| Compound | Method | Remark | Result |
|---|---|---|---|
| 4H polytype of SiC containing 10^17.7 Al dopant atoms/cm³ after 2200 °C growth in a 10^−3 bar hydrogen ambient with anion share 1 followed by annealing at 1250 °C | r2SCAN | hydrogen from H2 or its compound with the anion, whichever gives it the lower chemical potential | log10 hole carrier concentration (cm-3) 17.24; log10 of the solubility limit in cm⁻³ 20.65; supersaturation of the dopant -2.14 eV |
| crystal of ZnTe with arsenic doping of 10^18.2 per cm³, thermally annealed at 250 °C following 250 °C growth at anion share 0.23 under hydrogen at 10^−1 bar | r2SCAN | - | log10 hole carrier concentration (cm-3) 18.05; supersaturation of the dopant -0.189 eV |